DFT results

r2SCAN predicts that rhombohedral Ca<sub>4</sub>In<sub>3</sub> (R-3) has a nearest neighbours (Ca–In) of 3.17 Å and a nearest neighbours (Ca–Ca) of 3.34 Å. r2SCAN gives ScMgPdCu (F-43m) a nearest neighbours (Mg–Cu) of 2.78 Å, a nearest neighbours (Mg–Pd) of 2.78 Å and a nearest neighbours (Sc–Pd) of 2.78 Å.